First-principles data

When Rb3CdBr5 (I4/mcm) is calculated with r2SCAN+rVV10 shifted to the HSE06 gap, the n_⊥c (λ = 589 nm) is 1.76 and the refractive index n_c at 589 nm is 1.77.
When KTl2BS3 (P21/m) is calculated with r2SCAN+rVV10 shifted to the HSE06 gap, the refractive index for 589 nm light polarised at an angle of 41° to the a-axis is 2.52, the refractive index at 589 nm at 47° to the c axis is 2.79 and the n_b(589 nm) is 3.14.
We ran r2SCAN shifted to the HSE06 gap on alpha-zinc(II) sulfate and found that its refractive index at 589 nm for light polarized along a is 1.68, its n_b(589 nm) is 1.70 and its refractive index n_c at 589 nm is 1.68. As measured, it has a refractive index of 1.669 (zinkosite, at 589 nm) and a refractive index of 1.658 (298 K).
We ran r2SCAN shifted to the HSE06 gap on V2MoO8 (C2/m) and found that its refractive index at 589 nm at 20° to the c axis is 2.95, its refractive index for 589 nm light polarised at an angle of 21° to the a-axis is 3.01 and its n_b(589 nm) is 3.19.